Compound; Symmetry; System; Functional; Result
BaNiSn; P2_13, #198; -; DFT-PBEsol; density of states within about 0.4 eV of the Fermi level 0.436 states/eV per atom
Rh5SiTi2; Pbam, #55; tantalum-on-titanium substitution, 12.5% Ta doping; DFT-PBEsol; density of states within about 0.4 eV of the Fermi level 0.376 states/eV per atom
Hf2Se8TaTi; P2/m, #10; bismuth-on-hafnium substitution (site 1 of 2), 1 in every 4 substituted; r2SCAN+D3(BJ); density of states within about 0.4 eV of the Fermi level 0.450 states/eV per atom
Ag2GaInSr; Imm2, #44; -; WC; density of states within about 0.4 eV of the Fermi level 0.451 states/eV per atom
Ti8C3N4; C2/m; neutral Ti vacancy (next to 3 C and 2 N), 30-atom cell; DFT-PBEsol; density of states within about 0.4 eV of the Fermi level 0.326 states/eV per atom
N4Sc3Ti; Cmmm, #65; neutral missing nitrogen atom (next to 4 Sc and 2 Ti), calculated in a cell of 32 atoms; DFT-r2SCAN; density of states within about 0.4 eV of the Fermi level 0.225 states/eV per atom
CoFe5Mn2; I4/mmm, #139; nickel-on-cobalt substitution, 1 in every 4 substituted; DFT-PBEsol; "density of states within about 0.4 eV of the Fermi level 1.259 states/eV per atom; spin polarisation near the Fermi level 29.82 %; net spin moment of the cell 58.7 μB; largest spin moment on one atom 2.111 μB"
AlNiTi2; I4/mmm, #139; -; DFT-r2SCAN; density of states within about 0.4 eV of the Fermi level 0.996 states/eV per atom